CdF$_{6}$Pd (R$\bar{3}$)
functional: DD-RSH-CAM
theoretical band gap: 7.21 eV

LiPSr (P4/nmm)
functional: HSE06
theoretical band gap: 1.55 eV